Within HSE12, the Al<sub>3</sub>Ni<sub>4</sub>Zn(110) surface [P4/mmm, #123] (10.1 Å film) is found to have a computed band-gap energy of 0.0 eV.
Within MACE-MPA-0 (machine-learned potential), Ni substituting for Ge in Sc3GeTe2 [C2/c] (1 in 6) is found to have a substitutional energy of 1.7 eV.